First-principles data

Within ωB97X-D3(BJ), the transition state of the gas-phase protolysis IrF6 + PH3 → Ir(PH2)F5 + HF (quartet path, step 1 of 2) is found to have a d(Ir–F) for the bond broken by the reaction of 2.09 Å, a Mayer bond order for the iridium–fluorine bond that undergoes cleavage in the reaction of 0.36, a d(H–P) for the bond broken by the reaction of 1.93 Å, a Mayer bond order for the hydrogen–phosphorus bond that undergoes cleavage in the reaction of 0.31, a r_Ir–P (bond formed during the reaction) of 4.00 Å and a Mayer bond order of the Ir–P bond formed in the reaction of 0.00.